First-principles data

r2SCAN+rVV10 run on Li2Mo6Se3S3 (P-3) finished: net magnetic moment μ = 0.0 μB/atom
r2SCAN+rVV10 run on LuBiAsCl3 (P-3) finished: bulk modulus = 17 GPa
r2SCAN+rVV10 run on Ca3 Ga3 S16 Sc8 (#166) finished: bulk modulus = 54 GPa
r2SCAN+rVV10 run on Gd1 Hg24 Mg7 P1 Te31 (#160) finished: G = 12 GPa, elastic modulus = 33 GPa